DFT results

| Crystal | Case | Method | Remark | C_Q(¹⁷O) [MHz] |
|---|---|---|---|---|
| InGaZnO4 quenched into the amorphous state at 270 K ps⁻¹ | O atom (bonded to 1 In, 1 Ga and 1 Zn; 3.29 Å from the defect) at interstitial H (charge +1; as a hydroxyl; nearest metals Ga at 2.5 Å, Ga at 2.6 Å, Ga at 2.7 Å, In at 2.8 Å and Zn at 2.8 Å) | HSE06 on r²SCAN geometries | such values missed their lab check; a learned potential made the glass | 4.28 |